DFT results

compound	symmetry	method	net magnetization [μ_B/atom]
CaIr3B2	P6/mmm	r²SCAN	0.0
monoclinic Rh₃SbTe₃	Cm, #8	r²SCAN	0.0
NiBi3	Pnma	r2SCAN+rVV10	0.0
monoclinic RbBaBiF₆	Cm, #8	r²SCAN	0.0
Ag11Sb	P-3m1	r²SCAN	0.0
Cu3CdZnIn	Pmma	r²SCAN	0.0
cubic Ba₂PtAu	Fm3̄m, #225	r²SCAN	0.0
monoclinic K₄Na₅Lu₉O₁₈	C2/m, #12	GGA-PBEsol	0.0
cubic KBrO₃ (potassium bromate)	P2₁3, #198	r²SCAN	0.0
Li2BeSiO4	C2221	r²SCAN	0.0
CsCdCl3	P63/mmc	r2SCAN+rVV10	0.0
orthorhombic InOCl (indium oxychloride)	Pmmn, #59	r²SCAN	0.0